Calculated properties

With transition-state theory with Eckart tunneling on PBE0-D3(BJ)//ωB97X-D3(BJ) (ωB97X-V for some structures), we obtain for the gas-phase reaction MoO2Br2 + Si(NH2)4 → MoO(NHSi(NH2)3)(OH)Br2 (second reactant: a molecular model of an amino group; surface modeled: silicon nitride) (remark: not checked against measurements; another of the model's groups binds in the highest saddle, which may lie too low) a log10(k∞/cm³ molecule⁻¹ s⁻¹) at 100 °C of -22.1, a log10(k∞/cm³ molecule⁻¹ s⁻¹) at 200 °C of -20.8, a log10(k∞/cm³ molecule⁻¹ s⁻¹) at 300 °C of -19.9 and a log10(k∞/cm³ molecule⁻¹ s⁻¹) at 400 °C of -19.3.
With transition-state theory with Eckart tunneling on PBE0-D3(BJ)//ωB97X-D3(BJ), we obtain for the gas-phase formation of Ti(SiCl3)Cl3 and HCl from TiCl4 and SiHCl3 by silylation (remark: not checked against measurements) a log10(k∞/cm³ molecule⁻¹ s⁻¹) at 100 °C of -39.2, a log10(k∞/cm³ molecule⁻¹ s⁻¹) at 200 °C of -33.9, a log10(k∞/cm³ molecule⁻¹ s⁻¹) at 300 °C of -30.4 and a log10(k∞/cm³ molecule⁻¹ s⁻¹) at 400 °C of -27.9.
Calculations on the gas-phase protolysis CoCp2 + N2H4 → Co(NH2NH)Cp + CpH with transition-state theory with Eckart tunneling on r2SCAN-D4//ωB97X-D3(BJ) (remark: the same calculation in ωB97M-V missed its lab check on rates) yield a log10(k∞/cm³ molecule⁻¹ s⁻¹) at 100 °C of -27.0, a log10(k∞/cm³ molecule⁻¹ s⁻¹) at 200 °C of -24.2, a log10(k∞/cm³ molecule⁻¹ s⁻¹) at 300 °C of -22.4 and a log10(k∞/cm³ molecule⁻¹ s⁻¹) at 400 °C of -21.1.
Calculations on the gas-phase formation of Hf(SiH3)I3 and HI from HfI4 and SiH4 by silylation with transition-state theory with Eckart tunneling on CCSD(T)//ωB97X-D3(BJ) (remark: not checked against measurements; its basis overbinds saddles with such heavy atoms, so the barrier is probably too low) yield a log10(k∞/cm³ molecule⁻¹ s⁻¹) at 100 °C of -40.2, a log10(k∞/cm³ molecule⁻¹ s⁻¹) at 200 °C of -34.2, a log10(k∞/cm³ molecule⁻¹ s⁻¹) at 300 °C of -30.2 and a log10(k∞/cm³ molecule⁻¹ s⁻¹) at 400 °C of -27.4.
With transition-state theory with Eckart tunneling on PW6B95-D3(BJ)//ωB97X-D3(BJ), we obtain for the gas-phase reaction SiCl(CH3)3 + Si(NH2)(OSiH3)3 → Si(CH3)3(NH2) + SiCl(OSiH3)3 (second reactant: a molecular model of an amino group on oxide; surface modeled: silicon oxynitride) (remark: not checked against measurements) a log10(k∞/cm³ molecule⁻¹ s⁻¹) at 100 °C of -27.9, a log10(k∞/cm³ molecule⁻¹ s⁻¹) at 200 °C of -25.8, a log10(k∞/cm³ molecule⁻¹ s⁻¹) at 300 °C of -24.3 and a log10(k∞/cm³ molecule⁻¹ s⁻¹) at 400 °C of -23.3.
Calculations on the gas-phase reaction CoCp(CO) + B(OH)(OSiH3)2 → CoH(OB(OSiH3)2)Cp(CO) (second reactant: a molecular model of boron's hydroxyl; surface modeled: silica) with transition-state theory with Eckart tunneling on ωB97M-V//ωB97X-D3(BJ) (remark: not checked against measurements; needs a change of spin, so may be far slower) yield a singlet-channel log₁₀[k∞(100 °C)/(cm³ molecule⁻¹ s⁻¹)] of -29.7, a singlet-channel log₁₀[k∞(200 °C)/(cm³ molecule⁻¹ s⁻¹)] of -27.0, a singlet-channel log₁₀[k∞(300 °C)/(cm³ molecule⁻¹ s⁻¹)] of -25.2 and a singlet-channel log₁₀[k∞(400 °C)/(cm³ molecule⁻¹ s⁻¹)] of -23.9.
Calculations on the gas-phase protolysis Pt(MeCp)(CH3)3 + HN(CH3)2 → Pt(N(CH3)2)(MeCp)(CH3)2 + CH4 with transition-state theory with Eckart tunneling on r2SCAN-D4//ωB97X-D3(BJ) (remark: the same calculation in ωB97M-V missed its lab check on rates) yield a log10(k∞/cm³ molecule⁻¹ s⁻¹) at 100 °C of -36.1, a log10(k∞/cm³ molecule⁻¹ s⁻¹) at 200 °C of -31.9, a log10(k∞/cm³ molecule⁻¹ s⁻¹) at 300 °C of -29.0 and a log10(k∞/cm³ molecule⁻¹ s⁻¹) at 400 °C of -26.9.
Calculations on the oxidative addition reaction [Ir(acac)] + NH3 → [IrH(acac)(NH2)] in the gas phase (acac: acetylacetonate) with transition-state theory with Eckart tunneling on PBE0-D3(BJ)//ωB97X-D3(BJ) (remark: the same calculation in ωB97M-V missed its lab check on rates; in ωB97M-V at 300 °C it's limited by collisions, so only an upper bound; overstated, as the saddle lies below the reactants; may be far slower at low pressure) yield a log10(k∞/cm³ molecule⁻¹ s⁻¹) at 100 °C of -9.3, a log10(k∞/cm³ molecule⁻¹ s⁻¹) at 200 °C of -9.2, a log10(k∞/cm³ molecule⁻¹ s⁻¹) at 300 °C of -9.2 and a log10(k∞/cm³ molecule⁻¹ s⁻¹) at 400 °C of -9.1.
Calculations on the protolytic elimination of HCl from SiH2Cl2 + HCOOH to form SiH2ClOCHO in the gas phase with transition-state theory with Eckart tunneling on PW6B95-D3(BJ)//ωB97X-D3(BJ) (remark: the same calculation in ωB97M-V missed its lab check on rates) yield a log10(k∞/cm³ molecule⁻¹ s⁻¹) at 100 °C of -23.9, a log10(k∞/cm³ molecule⁻¹ s⁻¹) at 200 °C of -22.0, a log10(k∞/cm³ molecule⁻¹ s⁻¹) at 300 °C of -20.6 and a log10(k∞/cm³ molecule⁻¹ s⁻¹) at 400 °C of -19.7.
Calculations on the gas-phase reaction Al(CH3)3 + B(OH)(OSiH3)2 → Al(OB(OSiH3)2)(CH3)2 + CH4 (second reactant: a molecular model of boron's hydroxyl; surface modeled: silica) with transition-state theory with Eckart tunneling on PBE0-D3(BJ)//ωB97X-D3(BJ) (remark: not checked against measurements; overstated, as the saddle lies below the reactants) yield a log10(k∞/cm³ molecule⁻¹ s⁻¹) at 100 °C of -12.6, a log10(k∞/cm³ molecule⁻¹ s⁻¹) at 200 °C of -13.1, a log10(k∞/cm³ molecule⁻¹ s⁻¹) at 300 °C of -13.5 and a log10(k∞/cm³ molecule⁻¹ s⁻¹) at 400 °C of -13.7.
Calculations on the gas-phase ligand exchange MoH2Cp2 + AlI3 → MoHCp2I + AlHI2 with transition-state theory with Eckart tunneling on PW6B95-D3(BJ)//ωB97X-D3(BJ) (remark: not checked against measurements; the pair may be trapped as a complex) yield a log10(k∞/cm³ molecule⁻¹ s⁻¹) at 100 °C of -16.8, a log10(k∞/cm³ molecule⁻¹ s⁻¹) at 200 °C of -16.6, a log10(k∞/cm³ molecule⁻¹ s⁻¹) at 300 °C of -16.6 and a log10(k∞/cm³ molecule⁻¹ s⁻¹) at 400 °C of -16.5.
With transition-state theory with Eckart tunneling on ωB97M-V//ωB97X-D3(BJ), we obtain for the ligand-exchange pathway from TaF5 + BCl3 to TaClF4 + BCl2F in the gas phase (remark: not checked against measurements; overstated, as the saddle lies below the reactants) a log10(k∞/cm³ molecule⁻¹ s⁻¹) at 100 °C of -10.8, a log10(k∞/cm³ molecule⁻¹ s⁻¹) at 200 °C of -11.6, a log10(k∞/cm³ molecule⁻¹ s⁻¹) at 300 °C of -12.1 and a log10(k∞/cm³ molecule⁻¹ s⁻¹) at 400 °C of -12.4.
Calculations on the gas-phase ligand exchange Ru(C2H5)Cp(CO)2 + SiH2Cl2 → RuHCp(CO)2 + SiHCl2CH2CH3 with transition-state theory with Eckart tunneling on PBE0-D3(BJ)//ωB97X-D3(BJ) (remark: not checked against measurements; part of the path wasn't followed, so the barrier may be higher) yield a log10(k∞/cm³ molecule⁻¹ s⁻¹) at 100 °C of -38.9, a log10(k∞/cm³ molecule⁻¹ s⁻¹) at 200 °C of -34.0, a log10(k∞/cm³ molecule⁻¹ s⁻¹) at 300 °C of -30.8 and a log10(k∞/cm³ molecule⁻¹ s⁻¹) at 400 °C of -28.5.
With transition-state theory with Eckart tunneling on ωB97M-V//ωB97X-D3(BJ), we obtain for the gas-phase reaction Ru(EtCp)(dmpd) + C6H5OH → Ru(OC6H5)(dmpd) + EtCpH (second reactant: a molecular model of a phenolic hydroxyl; surface modeled: an oxidised carbon mask, or a resist; EtCpH: 1-ethylcyclopentadiene, dmpd: 2,4-dimethylpentadienyl) (remark: not checked against measurements) a log10(k∞/cm³ molecule⁻¹ s⁻¹) at 100 °C of -38.0, a log10(k∞/cm³ molecule⁻¹ s⁻¹) at 200 °C of -33.4, a log10(k∞/cm³ molecule⁻¹ s⁻¹) at 300 °C of -30.5 and a log10(k∞/cm³ molecule⁻¹ s⁻¹) at 400 °C of -28.4.
Calculations on the gas-phase addition pathway from MoO2Cl2 + HI to MoO(OH)Cl2I with transition-state theory with Eckart tunneling on PW6B95-D3(BJ)//ωB97X-D3(BJ) (remark: not checked against measurements; may be far slower at low pressure) yield a log10(k∞/cm³ molecule⁻¹ s⁻¹) at 100 °C of -22.0, a log10(k∞/cm³ molecule⁻¹ s⁻¹) at 200 °C of -20.3, a log10(k∞/cm³ molecule⁻¹ s⁻¹) at 300 °C of -19.1 and a log10(k∞/cm³ molecule⁻¹ s⁻¹) at 400 °C of -18.2.
With transition-state theory with Eckart tunneling on r2SCAN-D4//ωB97X-D3(BJ), we obtain for the ligand-exchange pathway from TiI4 + TiCl4 to TiClI3 + TiCl3I in the gas phase (remark: not checked against measurements) a log10(k∞/cm³ molecule⁻¹ s⁻¹) at 100 °C of -18.5, a log10(k∞/cm³ molecule⁻¹ s⁻¹) at 200 °C of -17.8, a log10(k∞/cm³ molecule⁻¹ s⁻¹) at 300 °C of -17.3 and a log10(k∞/cm³ molecule⁻¹ s⁻¹) at 400 °C of -16.9.
With transition-state theory with Eckart tunneling on PW6B95-D3(BJ)//ωB97X-D3(BJ), we obtain for the gas-phase protolysis MoOCl4 + HCOOH → MoO(HCOO)Cl3 + HCl (remark: the same calculation in ωB97M-V missed its lab check on rates; overstated, as the saddle lies below the reactants) a log10(k∞/cm³ molecule⁻¹ s⁻¹) at 100 °C of -13.7, a log10(k∞/cm³ molecule⁻¹ s⁻¹) at 200 °C of -13.7, a log10(k∞/cm³ molecule⁻¹ s⁻¹) at 300 °C of -13.7 and a log10(k∞/cm³ molecule⁻¹ s⁻¹) at 400 °C of -13.6.
With transition-state theory with Eckart tunneling on PBE0-D3(BJ)//ωB97X-D3(BJ), we obtain for the gas-phase reaction Mo(CO)5 + Si(NH2)4 → MoH(NHSi(NH2)3)(CO)5 (second reactant: a molecular model of an amino group; surface modeled: silicon nitride) (remark: not checked against measurements; the pair has a much lower bound form, so the molecule may stay on the site instead) a log10(k∞/cm³ molecule⁻¹ s⁻¹) at 100 °C of -28.1, a log10(k∞/cm³ molecule⁻¹ s⁻¹) at 200 °C of -25.3, a log10(k∞/cm³ molecule⁻¹ s⁻¹) at 300 °C of -23.4 and a log10(k∞/cm³ molecule⁻¹ s⁻¹) at 400 °C of -22.1.
Calculations on the gas-phase oxidative-addition pathway from Ni(CO)3 + CH3OH to NiH(CH3O)(CO)3 with transition-state theory with Eckart tunneling on PBE0-D3(BJ)//ωB97X-D3(BJ) (remark: the same calculation in ωB97M-V missed its lab check on rates; a far lower saddle may exist; may be far slower at low pressure) yield a log10(k∞/cm³ molecule⁻¹ s⁻¹) at 100 °C of -38.6, a log10(k∞/cm³ molecule⁻¹ s⁻¹) at 200 °C of -33.3, a log10(k∞/cm³ molecule⁻¹ s⁻¹) at 300 °C of -29.8 and a log10(k∞/cm³ molecule⁻¹ s⁻¹) at 400 °C of -27.3.
Calculations on the gas-phase ligand exchange Cu(iPr-amd) + AlH(CH3)2 → CuH + Al(iPr-amd)(CH3)2 (iPr-amd: N,N'-diisopropylacetamidinate) with transition-state theory with Eckart tunneling on PBE0-D3(BJ)//ωB97X-D3(BJ) (remark: not checked against measurements; in ωB97M-V at 300 °C it's limited by collisions, so only an upper bound; overstated, as the saddle lies below the reactants) yield a log10(k∞/cm³ molecule⁻¹ s⁻¹) at 100 °C of -9.5, a log10(k∞/cm³ molecule⁻¹ s⁻¹) at 200 °C of -9.4, a log10(k∞/cm³ molecule⁻¹ s⁻¹) at 300 °C of -9.4 and a log10(k∞/cm³ molecule⁻¹ s⁻¹) at 400 °C of -9.4.
With transition-state theory with Eckart tunneling on PBE0-D3(BJ)//ωB97X-D3(BJ), we obtain for the gas-phase formation of SiHCl2SiCl3 and HCl from SiCl4 and SiH2Cl2 by silylation (remark: not checked against measurements) a log10(k∞/cm³ molecule⁻¹ s⁻¹) at 100 °C of -49.0, a log10(k∞/cm³ molecule⁻¹ s⁻¹) at 200 °C of -41.7, a log10(k∞/cm³ molecule⁻¹ s⁻¹) at 300 °C of -36.8 and a log10(k∞/cm³ molecule⁻¹ s⁻¹) at 400 °C of -33.4.
With transition-state theory with Eckart tunneling on PW6B95-D3(BJ)//ωB97X-D3(BJ), we obtain for the gas-phase oxidative-addition pathway from RhCl3 + SiH4 to RhH(SiH3)Cl3 (remark: the same calculation in ωB97M-V missed its lab check on rates; a ground state's spin is unsure; overstated, as the saddle lies below the reactants; may be far slower at low pressure) a log10(k∞/cm³ molecule⁻¹ s⁻¹) at 100 °C of -9.4, a log10(k∞/cm³ molecule⁻¹ s⁻¹) at 200 °C of -9.5, a log10(k∞/cm³ molecule⁻¹ s⁻¹) at 300 °C of -9.8 and a log10(k∞/cm³ molecule⁻¹ s⁻¹) at 400 °C of -10.3.
Calculations on the gas-phase formation of Ir(C2H5)(acac)I(CO) from Ir(acac)(CO) and CH3CH2I via oxidative addition (acac: acetylacetonate) with transition-state theory with Eckart tunneling on r2SCAN-D4//ωB97X-D3(BJ) (remark: the same calculation in ωB97M-V missed its lab check on rates; overstated, as the saddle lies below the reactants; may be far slower at low pressure; backside and radical paths weren't searched) yield a log10(k∞/cm³ molecule⁻¹ s⁻¹) at 100 °C of -9.7, a log10(k∞/cm³ molecule⁻¹ s⁻¹) at 200 °C of -9.6, a log10(k∞/cm³ molecule⁻¹ s⁻¹) at 300 °C of -9.8 and a log10(k∞/cm³ molecule⁻¹ s⁻¹) at 400 °C of -10.4.
With transition-state theory with Eckart tunneling on ωB97M-V//ωB97X-D3(BJ), we obtain for the gas-phase ligand exchange Rh(acac)(cod) + Al(CH3)3 → Rh(CH3)(cod) + Al(acac)(CH3)2 (acac: acetylacetonate, cod: 1,5-cyclooctadiene) (remark: not checked against measurements; in ωB97M-V at 300 °C it's limited by collisions, so only an upper bound; one step's saddle wasn't found in DFT; overstated, as the saddle lies below the reactants) a log10(k∞/cm³ molecule⁻¹ s⁻¹) at 100 °C of -9.5, a log10(k∞/cm³ molecule⁻¹ s⁻¹) at 200 °C of -9.5, a log10(k∞/cm³ molecule⁻¹ s⁻¹) at 300 °C of -9.7 and a log10(k∞/cm³ molecule⁻¹ s⁻¹) at 400 °C of -10.4.
Calculations on the gas-phase ligand exchange MoHCp(CO)3 + AlH3 → MoH2(CO)3 + AlH2Cp with transition-state theory with Eckart tunneling on PBE0-D3(BJ)//ωB97X-D3(BJ) (remark: not checked against measurements; in ωB97M-V at 300 °C it's limited by the products' separation, so only an upper bound; a species has a lower, rearranged form) yield a log10(k∞/cm³ molecule⁻¹ s⁻¹) at 100 °C of -39.6, a log10(k∞/cm³ molecule⁻¹ s⁻¹) at 200 °C of -32.7, a log10(k∞/cm³ molecule⁻¹ s⁻¹) at 300 °C of -28.1 and a log10(k∞/cm³ molecule⁻¹ s⁻¹) at 400 °C of -24.9.
With transition-state theory with Eckart tunneling on r2SCAN-D4//ωB97X-D3(BJ), we obtain for the GaF2 + SiH3F abstraction channel of the gas-phase GaF3 + SiH3 reaction (remark: overstated, as the saddle lies below the reactants) a log10(k∞/cm³ molecule⁻¹ s⁻¹) at 100 °C of -9.4, a log10(k∞/cm³ molecule⁻¹ s⁻¹) at 200 °C of -9.3, a log10(k∞/cm³ molecule⁻¹ s⁻¹) at 300 °C of -9.4 and a log10(k∞/cm³ molecule⁻¹ s⁻¹) at 400 °C of -9.6.
Calculations on the ligand-exchange pathway from GeCl4 + SiH3N(CH3)2 to GeCl3N(CH3)2 + SiH3Cl in the gas phase with transition-state theory with Eckart tunneling on r2SCAN-D4//ωB97X-D3(BJ) (remark: not checked against measurements; part of the path wasn't followed, so the barrier may be higher) yield a log10(k∞/cm³ molecule⁻¹ s⁻¹) at 100 °C of -23.8, a log10(k∞/cm³ molecule⁻¹ s⁻¹) at 200 °C of -22.1, a log10(k∞/cm³ molecule⁻¹ s⁻¹) at 300 °C of -21.0 and a log10(k∞/cm³ molecule⁻¹ s⁻¹) at 400 °C of -20.2.
With transition-state theory with Eckart tunneling on PW6B95-D3(BJ)//ωB97X-D3(BJ), we obtain for the gas-phase reaction Hf(CH3O)3Cp + Si(OH)(NH2)3 → Hf(OSi(NH2)3)(CH3O)2Cp + CH3OH (second reactant: a molecular model of a silanol on nitride; surface modeled: silicon nitride) (remark: not checked against measurements; overstated, as the saddle lies below the reactants) a log10(k∞/cm³ molecule⁻¹ s⁻¹) at 100 °C of -14.1, a log10(k∞/cm³ molecule⁻¹ s⁻¹) at 200 °C of -14.8, a log10(k∞/cm³ molecule⁻¹ s⁻¹) at 300 °C of -15.2 and a log10(k∞/cm³ molecule⁻¹ s⁻¹) at 400 °C of -15.5.
With transition-state theory with Eckart tunneling on r2SCAN-D4//ωB97X-D3(BJ), we obtain for the gas-phase reaction MoCl5 + Si(OCH3)(OSiH3)3 → Mo(CH3O)Cl4 + SiCl(OSiH3)3 (second reactant: a molecular model of a methoxy group; surface modeled: silica) (remark: not checked against measurements) a log10(k∞/cm³ molecule⁻¹ s⁻¹) at 100 °C of -23.5, a log10(k∞/cm³ molecule⁻¹ s⁻¹) at 200 °C of -22.3, a log10(k∞/cm³ molecule⁻¹ s⁻¹) at 300 °C of -21.5 and a log10(k∞/cm³ molecule⁻¹ s⁻¹) at 400 °C of -20.8.
With transition-state theory with Eckart tunneling on PW6B95-D3(BJ)//ωB97X-D3(BJ), we obtain for the gas-phase abstraction Ru(cymene)(tmm) + OH → Ru(cyclo[C(C(CH3)2)CHCHC(CH3)CHCH])(tmm) + H2O (cymene: p-cymene, tmm: trimethylenemethane) (remark: not checked against measurements; overstated, as the saddle lies below the reactants) a log10(k∞/cm³ molecule⁻¹ s⁻¹) at 100 °C of -9.4, a log10(k∞/cm³ molecule⁻¹ s⁻¹) at 200 °C of -9.7, a log10(k∞/cm³ molecule⁻¹ s⁻¹) at 300 °C of -10.2 and a log10(k∞/cm³ molecule⁻¹ s⁻¹) at 400 °C of -10.6.
Calculations on the bimolecular gas-phase addition [Nb((CH3)3CN)(N(CH3)2)3] + H2O → [Nb((CH3)3CNH)(N(CH3)2)3(OH)] with transition-state theory with Eckart tunneling on PBE0-D3(BJ)//ωB97X-D3(BJ) (remark: not checked against measurements; may be far slower at low pressure) yield a log10(k∞/cm³ molecule⁻¹ s⁻¹) at 100 °C of -17.0, a log10(k∞/cm³ molecule⁻¹ s⁻¹) at 200 °C of -16.3, a log10(k∞/cm³ molecule⁻¹ s⁻¹) at 300 °C of -15.8 and a log10(k∞/cm³ molecule⁻¹ s⁻¹) at 400 °C of -15.4.
Calculations on the protolytic elimination of H2 from GeH4 + HCl to form GeH3Cl in the gas phase with transition-state theory with Eckart tunneling on r2SCAN-D4//ωB97X-D3(BJ) (remark: the same calculation in ωB97M-V missed its lab check on rates) yield a log10(k∞/cm³ molecule⁻¹ s⁻¹) at 100 °C of -33.1, a log10(k∞/cm³ molecule⁻¹ s⁻¹) at 200 °C of -28.5, a log10(k∞/cm³ molecule⁻¹ s⁻¹) at 300 °C of -25.5 and a log10(k∞/cm³ molecule⁻¹ s⁻¹) at 400 °C of -23.4.